Calculated properties

## 5-layer stack of WSe2 in AbA BcB CbC AcA CbC stacking, stacking sequence read from the bottom up, capital letters denote anions
LDA results
remark: not checked against measurements
VBM relative to the vacuum level above: -5.085 eV
E_CBM − E_vac (top side): -4.120 eV

## a parallel bilayer of MoSe2 in AbA BcB stacking, under a vertical pressure of 2 GPa, sites lettered from the bottom, anions in capitals
LDA results
remark: not checked against measurements
VBM relative to the vacuum level above: -5.160 eV
E_CBM − E_vac (top side): -4.248 eV

## 3-layer stack of BN in Ab Bc Ca stacking, stacking sequence read from the bottom up, capital letters denote anions
LDA results
remark: not checked against measurements
VBM relative to the vacuum level above: -5.838 eV
E_CBM − E_vac (top side): -1.764 eV

## rhombohedral-stacked WS2 bilayer in the AbA BcB configuration, layers pressed together at 4 GPa, registry given from bottom to top, anions as capital letters
r2SCAN+rVV10 results
remark: not checked against measurements
Γ-point valence band edge referenced to the upper vacuum level: -5.332 eV
layer 1 contribution to the VBM (layers counted from the bottom): 45 %
layer 2 contribution to the VBM (layers counted from the bottom): 55 %
K-point conduction-band minimum (CBM) measured from the upper-surface vacuum level: -4.138 eV
layer-resolved CBM weight (layer 1, numbered bottom to top): 100 %
layer-resolved CBM weight (layer 2, numbered bottom to top): 0.00 %

## 3-monolayer-thick InSe film stacked AbbA/BccB/CaaC from bottom to top, stacking sequence read from the bottom up, capital letters denote anions
r2SCAN+rVV10 results
remark: not checked against measurements
highest valence-band energy minus the top-side vacuum energy, at 0.15 of the way from the Γ point to the K point: -5.798 eV
layer 1 contribution to the VBM (layers counted from the bottom): 26 %
layer 2 contribution to the VBM (layers counted from the bottom): 49 %
layer 3 contribution to the VBM (layers counted from the bottom): 25 %
E_CBM(Γ) − E_vac (top side): -4.501 eV
layer-resolved CBM weight (layer 1, numbered bottom to top): 28 %

## 4 ML MoS2 film with layer sequence (AbA)(CaC)(BcB)(CbC), stacking sequence read from the bottom up, capital letters denote anions
rev-vdW-DF2 results
remark: not checked against measurements
VBM relative to the vacuum level above: -5.501 eV
E_CBM − E_vac (top side): -4.540 eV